Computed values

Calculations on Si3Ge (P-4m2) containing 1.5×10²¹ Sn atoms/cm³ in place of 4.17% of the Si atoms (ordered alloy, periodic array of neutral dopants, site beside 2 Si and 2 Ge, at the undoped r2SCAN lattice, a competing form, moved to the site beside 4 Si, site symmetry -42m) with r2SCAN (remark: not checked against measurements) yield an energy relative to the preferred form with site symmetry mm2 of 0.09 eV, a mean nearest-neighbor distance of Sn of 2.531 Å and a displacement of Sn from the lattice site of 0.00 Å.
With r2SCAN, we obtain for Si3Ge (P-4m2) doped with tellurium to 7.5×10²⁰ cm⁻³ (2.08% of the silicon sites) (ordered alloy, periodic array of neutral dopants, site beside 2 Si and 2 Ge, at the undoped r2SCAN lattice, a competing form, moved to the site beside 4 Si, site symmetry -42m) (remark: not checked against measurements) an energy relative to the preferred form with site symmetry mm2 of 0.22 eV, a mean nearest-neighbor distance of Te of 2.655 Å and a displacement of Te from the lattice site of 0.00 Å.
Calculations on hexagonal 2H-MoTe2 (P63/mmc) with Mo sites 4.17% occupied by Re (5.4×10²⁰ dopants/cm³) (bulk layered crystal, periodic array of neutral dopants, at the undoped r2SCAN+rVV10 lattice, a competing form, site symmetry -6m2) with r2SCAN+rVV10 (remark: not checked against measurements) yield an energy relative to the preferred form with site symmetry mm2 of 0.10 eV, a mean nearest-neighbor distance of Re of 2.693 Å, a displacement of Re from the lattice site of 0.00 Å and a magnetic moment per dopant of 0.43 μB.
Calculations on Si3Ge (P-4m2) doped with aluminum to 2.5×10²⁰ cm⁻³ (0.694% of the silicon sites) (ordered alloy, periodic array of neutral dopants, site beside 2 Si and 2 Ge, at the undoped r2SCAN lattice, a competing form, moved to the site beside 4 Si, site symmetry -42m) with r2SCAN (remark: not checked against measurements) yield an energy relative to the preferred form with site symmetry mm2 of 0.18 eV, a mean nearest-neighbor distance of Al of 2.418 Å and a displacement of Al from the lattice site of 0.00 Å.